We ran DFT (r2SCAN) on DyPtGa (Pnma, orthorhombic) and found that its reflectivity for light of wavelength 450 nm is 40 %, its reflectivity for light of wavelength 550 nm is 47 %, its reflectivity for light of wavelength 633 nm is 53 % and its reflectivity for light of wavelength 650 nm is 53 %.

We ran DFT (r2SCAN) on Hf$_3$NbC$_4$ (R-3m, rhombohedral) and found that its reflectivity for light of wavelength 450 nm is 39 %, its reflectivity for light of wavelength 550 nm is 40 %, its reflectivity for light of wavelength 633 nm is 40 % and its reflectivity for light of wavelength 650 nm is 39 %.

When cubic YbH$_2$ is calculated with DFT (r2SCAN), the reflectivity for light of wavelength 450 nm is 11 %, the reflectivity for light of wavelength 550 nm is 6 %, the reflectivity for light of wavelength 633 nm is 24 % and the reflectivity for light of wavelength 650 nm is 29 %.

When Ir$_2$Zn$_2$B (Cmcm, orthorhombic) is calculated with DFT (r2SCAN), the reflectivity for light of wavelength 450 nm is 43 %, the reflectivity for light of wavelength 550 nm is 46 %, the reflectivity for light of wavelength 633 nm is 47 % and the reflectivity for light of wavelength 650 nm is 47 %.

When Ti$_2$TaZn (P4/mmm, tetragonal) is calculated with DFT (r2SCAN), the reflectivity for light of wavelength 450 nm is 52 %, the reflectivity for light of wavelength 550 nm is 56 %, the reflectivity for light of wavelength 633 nm is 53 % and the reflectivity for light of wavelength 650 nm is 54 %.

We ran DFT (r2SCAN) on Li$_4$AgAl (Immm, orthorhombic) and found that its reflectivity for light of wavelength 450 nm is 65 %, its reflectivity for light of wavelength 550 nm is 75 %, its reflectivity for light of wavelength 633 nm is 76 % and its reflectivity for light of wavelength 650 nm is 76 %.

We ran DFT (r2SCAN) on CuGaAl (F-43m) and found that its reflectivity for light of wavelength 450 nm is 68 %, its reflectivity for light of wavelength 550 nm is 41 %, its reflectivity for light of wavelength 633 nm is 41 % and its reflectivity for light of wavelength 650 nm is 44 %.

We ran DFT (r2SCAN) on CaPdAu$_2$Ga$_4$ (R-3m, rhombohedral) and found that its reflectivity for light of wavelength 450 nm is 73 %, its reflectivity for light of wavelength 550 nm is 76 %, its reflectivity for light of wavelength 633 nm is 72 % and its reflectivity for light of wavelength 650 nm is 71 %.

When Ba$_2$MgPd$_4$Bi$_3$ (P-4m2, tetragonal) is calculated with r2SCAN+rVV10, the reflectivity for light of wavelength 450 nm is 34 %, the reflectivity for light of wavelength 550 nm is 47 %, the reflectivity for light of wavelength 633 nm is 56 % and the reflectivity for light of wavelength 650 nm is 56 %.

We ran DFT (r2SCAN) on Ti2CoCu (Fm-3m) and found that its reflectivity for light of wavelength 450 nm is 46 %, its reflectivity for light of wavelength 550 nm is 44 %, its reflectivity for light of wavelength 633 nm is 44 % and its reflectivity for light of wavelength 650 nm is 43 %.

When CaZn$_{12}$ (I4/mmm, tetragonal) is calculated with DFT (r2SCAN), the reflectivity for light of wavelength 450 nm is 75 %, the reflectivity for light of wavelength 550 nm is 74 %, the reflectivity for light of wavelength 633 nm is 72 % and the reflectivity for light of wavelength 650 nm is 72 %.

When LuRu$_3$B$_2$ (P6/mmm, hexagonal) is calculated with DFT (r2SCAN), the reflectivity for light of wavelength 450 nm is 45 %, the reflectivity for light of wavelength 550 nm is 44 %, the reflectivity for light of wavelength 633 nm is 62 % and the reflectivity for light of wavelength 650 nm is 65 %.

When ordered Hf$_{0.5}$Zr$_{0.5}$ (C2/m, monoclinic) is calculated with DFT (r2SCAN), the reflectivity for light of wavelength 450 nm is 59 %, the reflectivity for light of wavelength 550 nm is 62 %, the reflectivity for light of wavelength 633 nm is 59 % and the reflectivity for light of wavelength 650 nm is 59 %.

We ran DFT (r2SCAN) on LiBaGe$_2$ (Pnma, orthorhombic) and found that its reflectivity for light of wavelength 450 nm is 40 %, its reflectivity for light of wavelength 550 nm is 34 %, its reflectivity for light of wavelength 633 nm is 33 % and its reflectivity for light of wavelength 650 nm is 33 %.

When Cu2MgSbSe4 (I-42m) is calculated with r2SCAN+rVV10, the reflectivity for light of wavelength 450 nm is 31 %, the reflectivity for light of wavelength 550 nm is 31 %, the reflectivity for light of wavelength 633 nm is 30 % and the reflectivity for light of wavelength 650 nm is 29 %.

We ran DFT (r2SCAN) on ZrCo$_6$Ge$_6$ (P6/mmm, hexagonal) and found that its reflectivity for light of wavelength 450 nm is 47 %, its reflectivity for light of wavelength 550 nm is 46 %, its reflectivity for light of wavelength 633 nm is 46 % and its reflectivity for light of wavelength 650 nm is 45 %.

We ran DFT (r2SCAN) on TiNbCu (P4/nmm, tetragonal) and found that its reflectivity for light of wavelength 450 nm is 57 %, its reflectivity for light of wavelength 550 nm is 57 %, its reflectivity for light of wavelength 633 nm is 62 % and its reflectivity for light of wavelength 650 nm is 62 %.

When delta1-MoN is calculated with DFT (r2SCAN), the reflectivity for light of wavelength 450 nm is 31 %, the reflectivity for light of wavelength 550 nm is 37 %, the reflectivity for light of wavelength 633 nm is 63 % and the reflectivity for light of wavelength 650 nm is 69 %.

When VMnRuPt (Pmmm, orthorhombic) is calculated with DFT (r2SCAN), the reflectivity for light of wavelength 450 nm is 66 %, the reflectivity for light of wavelength 550 nm is 60 %, the reflectivity for light of wavelength 633 nm is 59 % and the reflectivity for light of wavelength 650 nm is 59 %.

When Ni$_6$AlAs (P4/mmm, tetragonal) is calculated with DFT (r2SCAN), the reflectivity for light of wavelength 450 nm is 58 %, the reflectivity for light of wavelength 550 nm is 66 %, the reflectivity for light of wavelength 633 nm is 68 % and the reflectivity for light of wavelength 650 nm is 68 %.

When SrIrSi (P213) is calculated with DFT (r2SCAN), the reflectivity for light of wavelength 450 nm is 49 %, the reflectivity for light of wavelength 550 nm is 50 %, the reflectivity for light of wavelength 633 nm is 50 % and the reflectivity for light of wavelength 650 nm is 48 %.

When NbS$_2$ (R-3m, rhombohedral) is calculated with r2SCAN+rVV10, the reflectivity for light of wavelength 450 nm is 19 %, the reflectivity for light of wavelength 550 nm is 35 %, the reflectivity for light of wavelength 633 nm is 46 % and the reflectivity for light of wavelength 650 nm is 47 %.

When MgAu$_2$Al (P6$_3$/mmc, hexagonal) is calculated with DFT (r2SCAN), the reflectivity for light of wavelength 450 nm is 67 %, the reflectivity for light of wavelength 550 nm is 65 %, the reflectivity for light of wavelength 633 nm is 63 % and the reflectivity for light of wavelength 650 nm is 63 %.

We ran DFT (r2SCAN) on ordered MgIn$_{0.5}$Ga$_{0.5}$ (P4/mmm, tetragonal) and found that its reflectivity for light of wavelength 450 nm is 81 %, its reflectivity for light of wavelength 550 nm is 77 %, its reflectivity for light of wavelength 633 nm is 67 % and its reflectivity for light of wavelength 650 nm is 68 %.

We ran r2SCAN+rVV10 on Y$_2$AgSb$_4$ (P-4m2, tetragonal) and found that its reflectivity for light of wavelength 450 nm is 43 %, its reflectivity for light of wavelength 550 nm is 41 %, its reflectivity for light of wavelength 633 nm is 46 % and its reflectivity for light of wavelength 650 nm is 48 %.

We ran r2SCAN+rVV10 on PrPdSb2 (P4/nmm) and found that its reflectivity for light of wavelength 450 nm is 45 %, its reflectivity for light of wavelength 550 nm is 42 %, its reflectivity for light of wavelength 633 nm is 53 % and its reflectivity for light of wavelength 650 nm is 56 %.

We ran DFT (r2SCAN) on La2ZnGa4Al3 (P-4m2) and found that its reflectivity for light of wavelength 450 nm is 61 %, its reflectivity for light of wavelength 550 nm is 60 %, its reflectivity for light of wavelength 633 nm is 61 % and its reflectivity for light of wavelength 650 nm is 61 %.

We ran DFT (r2SCAN) on ZrNb$_2$AlB$_8$ (P6/mmm, hexagonal) and found that its reflectivity for light of wavelength 450 nm is 50 %, its reflectivity for light of wavelength 550 nm is 54 %, its reflectivity for light of wavelength 633 nm is 57 % and its reflectivity for light of wavelength 650 nm is 57 %.

When ZrBi$_4$ (I-42m, tetragonal) is calculated with r2SCAN+rVV10, the reflectivity for light of wavelength 450 nm is 58 %, the reflectivity for light of wavelength 550 nm is 59 %, the reflectivity for light of wavelength 633 nm is 62 % and the reflectivity for light of wavelength 650 nm is 62 %.

When La$_2$PdAl$_3$ (P6$_3$/mmc, hexagonal) is calculated with DFT (r2SCAN), the reflectivity for light of wavelength 450 nm is 59 %, the reflectivity for light of wavelength 550 nm is 62 %, the reflectivity for light of wavelength 633 nm is 59 % and the reflectivity for light of wavelength 650 nm is 59 %.

When Sc$_4$AuC$_2$As (P-6m2, hexagonal) is calculated with DFT (r2SCAN), the reflectivity for light of wavelength 450 nm is 55 %, the reflectivity for light of wavelength 550 nm is 55 %, the reflectivity for light of wavelength 633 nm is 49 % and the reflectivity for light of wavelength 650 nm is 48 %.

We ran DFT (r2SCAN) on Sr2AgGe3 (Fmmm) and found that its reflectivity for light of wavelength 450 nm is 46 %, its reflectivity for light of wavelength 550 nm is 44 %, its reflectivity for light of wavelength 633 nm is 41 % and its reflectivity for light of wavelength 650 nm is 40 %.